crystal; space group; system; method; result
Li6S2Se; I4/mmm; +1.5% biaxial strain in the (001) plane; r2SCAN meta-GGA; volume 16.5 Å³/atom
NbMnIrNi; Pmmm; -; r2SCAN meta-GGA; volume 13.8 Å³/atom
WRu2Ir; P4/mmm; -; MS2; "density of states within about 0.2 eV of the Fermi level 0.636 states/eV per atom; mean Fermi velocity 4.961 10⁵ m/s"
Nb₄Ta₄SiGe₃; Amm2; -; HSE03; computed band gap 0.00 eV